Computed values

Q: What does DFT-r2SCAN give for the (100) surface of Sr2TiO4 (space group P21/c)?
A: The E_surf is 0.79 J/m².